DFT results

A sheet of ScSbTe3 was studied in r2SCAN, where its in-plane ⟨Y2D⟩ equals 62.36 N/m.
TaW (Cmmm, #65) was studied in PBE, where its lattice parameter along the a axis equals 3.240 Å, its b equals 4.616 Å, its c-axis length equals 4.558 Å, its ρ equals 17.77 g/cm3, its nearest-neighbor distance averaged over all atoms equals 2.796 Å and its minimum nearest-neighbour distance for W equals 2.796 Å.
SrTiPt2Ga2 (Imm2, #44) (at 2 GPa) was studied in PBE, where its cell volume per atom equals 19.6 Å3/atom.
Within PBEsol, a nanosheet of TiSe2 is found to have a work function Φ of 5.35 eV.
K2NaCl3 (P-3m1) (+1.5% biaxial strain in the (0001) plane) was studied in PBEsol, where its ε(0) equals 6.0.
rock-salt LaN was studied in vdW-DF-cx (remark: doubtful: it includes the strain energy of another functional's geometry), where its enthalpy of formation equals -1.50 eV atom⁻¹. In the lab, it shows a formation enthalpy of -303 kJ/mol (298 K).
CuRhAl (Pmmm) (on the lattice of RuRhAl) was studied in WC, where its average DOS within approximately ±0.2 eV of the Fermi level equals 0.458 states/eV per atom and its mean Fermi velocity ⟨vF⟩ equals 6.204 10⁵ m/s.
Ru4Pb3Si (R3, #146) was studied in PBE, where its enthalpy of formation equals 0.34 eV atom⁻¹.